Simulation summary

TiC/HfO$_{2}$/SiO$_{2}$ (t_HfO$_{2}$ = 1.8 nm, t_SiO$_{2}$ = 0.77 nm, O plane with 1 N, contact plane with 4 Hf) by DFT-PBEsol → ideal work of separation 5.43 J m-2
type-B CoSi$_{2}$ on silicon doped at 3 × 10²⁰ cm⁻³ with aluminum occupying 1/3 of the sites in plane 1 by DFT-PBEsol → ideal work of separation 3.10 J m-2, depth of the Fermi level in the slab's own bands 0.00 eV
MoC gate on 2.2 nm of HfO$_{2}$ over 1 nm of SiO$_{2}$ with a capping plane containing 2 Sc and a contact plane containing 3 Ta and 1 Ti by PBEsol rigid separation → ideal work of separation 5.79 J m-2